{"compound": "InAs(001) surface", "space_group": "Pa-3", "system": "7.5 Å thick", "method": "r2SCAN", "remark": "doubtful: the cells may differ in a second way, such as a distortion that only some of them made, so their differences needn't come from the stated change", "mean distance to the nearest neighbour [Å]": 2.618, "distance between the film's outermost nuclei [Å]": 6.782, "shortest distance between two atoms [Å]": 2.605}
{"compound": "Hf2ZrS2Se4", "space_group": "Cm", "system": "sheet, 2 layers", "method": "rVV10", "ionization potential [eV]": 5.85}